crystal & space group & theory & result \\
\hline
triclinic Zn$_{3}$PbCd$_{6}$S$_{2}$Te$_{8}$ & P1, no. 1 & HSE06 hybrid DFT & formation energy -0.6 eV per atom \\
orthorhombic Ag$_{2}$GaBSe$_{4}$ & Ama2, no. 40 & DFT (PBEsol) & energy relative to the I-4 order 64.53 meV/atom \\
GeBi2Sb2Se7 & P-3m1 & r2SCAN+rVV10 & hole mass (harmonic mean over directions) 0.247 m_e \\
CsS3Cl & R3m & DFT (PBEsol) & volume 39 Å³ per atom \\